[r2SCAN meta-GGA] Cd1 Mg1 S2 in P3m1: formation energy = -1.16 eV/atom
[r²SCAN+U+rVV10] tungsten pentachloride (WCl5) in C2/m: density-of-states mass of conduction electrons = 4.9 m0, 300 K effective density of conduction-band states N_C = 2.7e+20 per cm³, separation between the lowest conduction band and the next one of the same spin = 0.00 eV, energy offset to the CBM of the other spin channel = 0.59 eV, m_h* = 21 m0, density-of-states mass m_d* for holes = 9.6 m0